MgO (Fm-3m), P-for-O substitution, spin-1/2 defect with charge 0 in a roughly D3d configuration by r²SCAN on HSE06 geometries => total spin-up minus spin-down population of the Mg atoms 0.15 electrons, total spin-up minus spin-down population of the O atoms 0.27 electrons, total spin-up minus spin-down population of the P atoms 0.58 electrons